{"compound": "γ-InSe", "space_group": "R3m, #160", "system": "substitutional Pd impurity at the In site (Pd_In) (site 2 of 2), 1 in every 14 substituted", "method": "rVV10", "remark": "doubtful: the moment doesn't fit the electron count, so bands are partly filled on this k-mesh", "net spin moment of the cell [μB]": 0.557, "largest spin moment on one atom [μB]": 0.205}
{"compound": "LiF", "space_group": "I4/mmm, #139", "system": "substitutional O impurity at the F site (O_F), doped with 6.25% oxygen and biaxially strained by -1.6% in the (001) plane", "method": "DFT-PBEsol", "net spin moment of the cell [μB]": 0.998, "largest spin moment on one atom [μB]": 0.679}
{"compound": "Sr₂VN₃", "space_group": "C2/c, #15", "system": "substitutional Sn impurity at the vanadium site (Sn_V), 1 in every 4 substituted", "method": "r²SCAN+D3(BJ)-ATM", "net spin moment of the cell [μB]": 1, "largest spin moment on one atom [μB]": 0.258}
{"compound": "RhGaSe₃", "system": "substitutional Sn impurity at the Ga site (Sn_Ga) in a sheet, 1 in every 4 substituted", "method": "DFT (r2SCAN)", "remark": "doubtful", "net spin moment of the cell [μB]": 0.334, "largest spin moment on one atom [μB]": 0.071}
{"compound": "P2S7", "space_group": "P-1", "system": "Cl substituting for S (site 3 of 7), 1 in 28", "method": "r²SCAN+D4", "net spin moment of the cell [μB]": 1, "largest spin moment on one atom [μB]": 0.354}
{"compound": "AsNbO₄", "space_group": "P1̄, #2", "system": "substitutional Sn impurity at the As site (Sn_As), 1 in every 6 substituted", "method": "DFT (r2SCAN)", "net spin moment of the cell [μB]": 1, "largest spin moment on one atom [μB]": 0.137}
{"compound": "ordered AlP₀.₅As₀.₅", "space_group": "C2, #5", "system": "neutral P vacancy (V_P) (site 1 of 3), simulation box of 36 atoms", "method": "DFT (r2SCAN)", "net spin moment of the cell [μB]": 0.998, "largest spin moment on one atom [μB]": 0.049}
{"compound": "Ga₂Al₄N₃P₃", "space_group": "Cm, #8", "system": "neutral Ga vacancy (V_Ga) (3-fold site), simulation box of 24 atoms", "method": "DFT (r2SCAN)", "remark": "doubtful: the moment doesn't fit the electron count, so bands are partly filled on this k-mesh", "net spin moment of the cell [μB]": 1.653, "largest spin moment on one atom [μB]": 0.341}
{"compound": "FrMnF₃", "space_group": "Pm3̄m, #221", "system": "substitutional Fe impurity at the Mn site (Fe_Mn), 1 in every 6 substituted", "method": "DFT-PBEsol", "net spin moment of the cell [μB]": 1, "largest spin moment on one atom [μB]": 4.336}
{"compound": "SiO2", "space_group": "I-42d", "system": "Fe substituting for Si, 6.25% Fe", "method": "r²SCAN+rVV10", "net spin moment of the cell [μB]": 4, "largest spin moment on one atom [μB]": 3.088}
{"compound": "AlN", "space_group": "F4̄3m, #216", "system": "substitutional Mo impurity at the Al site (Mo_Al), 1 in every 16 substituted", "method": "DFT (r2SCAN)", "net spin moment of the cell [μB]": 3}
{"compound": "MgO2", "space_group": "Pa-3", "system": "Mn substituting for Mg, 1 in 16", "method": "DFT-PBEsol", "net spin moment of the cell [μB]": 5, "largest spin moment on one atom [μB]": 4.183}
{"compound": "ScAgSe₂", "space_group": "P3̄m1, #164", "system": "substitutional Ti impurity at the Sc site (Ti_Sc), 1 in every 9 substituted", "method": "TASK", "net spin moment of the cell [μB]": 1, "largest spin moment on one atom [μB]": 0.982}
{"compound": "InGa₅S₆", "space_group": "P3m1, #156", "system": "substitutional Zn impurity at the In site (Zn_In), 1 in every 4 substituted", "method": "DD-RSH-CAM", "remark": "doubtful", "net spin moment of the cell [μB]": 1}
{"compound": "popovite (Cu₅As₂O₁₀)", "system": "neutral Cu vacancy (V_Cu) (site 3 of 3), simulation box of 34 atoms", "method": "DFT (LDA)", "remark": "doubtful", "net spin moment of the cell [μB]": 0.010, "largest spin moment on one atom [μB]": 0.011}
{"compound": "Bi2CuO4", "space_group": "P4/ncc", "system": "Mo substituting for Bi, 1 in 8", "method": "r²SCAN+rVV10", "remark": "not the ground state", "net spin moment of the cell [μB]": 1, "largest spin moment on one atom [μB]": 0.424}
{"compound": "Sr2TiPtO6", "space_group": "I4/m", "system": "Ga substituting for Pt, 1 in 4", "method": "r²SCAN+D3(BJ)", "remark": "doubtful: the moment doesn't fit the electron count, so bands are partly filled on this k-mesh", "net spin moment of the cell [μB]": 0.556, "largest spin moment on one atom [μB]": 0.113}
{"compound": "antiperovskite Ba3SnO", "space_group": "Pm-3m", "system": "Br substituting for O, 1 in 8", "method": "AM05", "remark": "doubtful", "net spin moment of the cell [μB]": 0.463, "largest spin moment on one atom [μB]": 0.006}
{"compound": "CsNa5Bi2", "space_group": "P3m1", "system": "neutral Na-on-Bi antisite (11-fold site), 32-atom cell", "method": "LDA (VWN)", "net spin moment of the cell [μB]": 0.001, "largest spin moment on one atom [μB]": 0.000}
{"compound": "LN-type ZnSnO3", "system": "Re substituting for Sn, 1 in 8", "method": "LDA+U", "net spin moment of the cell [μB]": 2.926, "largest spin moment on one atom [μB]": 2.208}
{"compound": "Ba₂FeNbO₆", "space_group": "Fm3̄m, #225", "system": "substitutional N impurity at the O site (N_O), 1 in every 24 substituted", "method": "vdW-DF2", "remark": "not the ground state", "net spin moment of the cell [μB]": 19, "largest spin moment on one atom [μB]": 3.937}
{"compound": "BaMgLaRuO₆", "space_group": "I4̄, #82", "system": "substitutional Cs impurity at the Ba site (Cs_Ba), 1 in every 4 substituted", "method": "r²SCAN+rVV10", "remark": "not the ground state", "net spin moment of the cell [μB]": 11, "largest spin moment on one atom [μB]": 1.579}
{"compound": "zircon-type HfSiO₄", "system": "substitutional Re impurity at the Si site (Re_Si), x_Re = 12.5%", "method": "DFT-PBEsol", "remark": "doubtful: the run may have ended in a false, metastable or unconverged electronic or spin state", "net spin moment of the cell [μB]": 1, "largest spin moment on one atom [μB]": 0.439}
{"compound": "Rb2AcLaS4", "space_group": "P2/m", "system": "Sb substituting for S (next to 2 Ac, 1 La and 3 Rb), 1 in 16", "method": "DFT-PBEsol", "net spin moment of the cell [μB]": 1, "largest spin moment on one atom [μB]": 0.491}
{"compound": "Sc4InN5", "space_group": "R-3m", "system": "neutral Sc vacancy (site 2 of 2), 30-atom cell", "method": "vdW-DF2", "remark": "doubtful: the moment doesn't fit the electron count, so bands are partly filled on this k-mesh", "net spin moment of the cell [μB]": 1.935, "largest spin moment on one atom [μB]": 0.450}
{"compound": "In7GaPAs7", "space_group": "P1", "system": "neutral In vacancy (site 3 of 7), 32-atom cell", "method": "MS-PBEl", "remark": "doubtful: the moment doesn't fit the electron count, so bands are partly filled on this k-mesh", "net spin moment of the cell [μB]": 0.894, "largest spin moment on one atom [μB]": 0.196}
{"compound": "wurtzite-derived BeSiN₂", "system": "substitutional Ga impurity at the Be site (Ga_Be), 1 in every 8 substituted", "method": "SCAN+rVV10", "net spin moment of the cell [μB]": 0.999, "largest spin moment on one atom [μB]": 0.115}
{"compound": "Mg₅CrSi₆O₁₈", "space_group": "Ima2, #46", "system": "pair in the far arrangement", "method": "r²SCAN+rVV10", "net spin moment of the cell [μB]": 8, "largest spin moment on one atom [μB]": 3.302}
{"compound": "YAgW₂O₈", "space_group": "C2/m, #12", "system": "neutral W vacancy (V_W) (4-fold site), simulation box of 24 atoms", "method": "DFT (r2SCAN)", "net spin moment of the cell [μB]": 2, "largest spin moment on one atom [μB]": 1.168}
{"compound": "FrLiWO4", "space_group": "I-4", "system": "Ni substituting for Li, 1 in 4", "method": "PBEsol+SOC", "net spin moment of the cell [μB]": 0.995, "largest spin moment on one atom [μB]": 0.896, "largest orbital moment on one atom, in size [μB]": 0.206}
{"compound": "Fe6Co4PdNi", "space_group": "P2/m", "system": "neutral N interstitial, 24-atom cell", "method": "hybrid DFT (HSE06)", "net spin moment of the cell [μB]": 55.29, "largest spin moment on one atom [μB]": 3.382}
{"compound": "BaZnCr2O8", "space_group": "R-3", "system": "neutral Cr vacancy, 36-atom cell", "method": "DFT (r2SCAN)", "net spin moment of the cell [μB]": 6, "largest spin moment on one atom [μB]": 1.448}